Calculated properties

tetragonal Pt10AlTiP2 (space group I4/mmm, tetragonal) / DFT (r2SCAN) / formation energy per atom -0.69 eV/atom